DFT results

Q: What does r2SCAN+rVV10 give for CsSn2Br5 [I4/mcm, tetragonal]?
A: The density is 4.73 g/cm³, the energy above competing phases is -21 meV/atom and the cohesive energy is 3.07 eV/atom.

Q: What does r2SCAN+U give for K2Ti3F11 [Pmm2]?
A: The density is 2.70 g/cm³.